Cu2InGa5P4S4 [I-42m] | HSE06 | calculated band gap 1.69 eV